DFT results

Ti(N(CH3)2)3Cp adsorbed on Si-terminated C54-TiSi2(111) precovered with 13.2 H per nm², 1.82 nm² cell by rev-vdW-DF2 (remark: the search may have missed a lower arrangement of the layer; may include a further rebuilding of the surface) -> longest Ti-N bond length within the adsorbate 1.94 Å, longest C-N bond length within the adsorbate 1.46 Å, longest Ti-C bond length within the adsorbate 2.46 Å, C-C bond length within the adsorbate 1.42 Å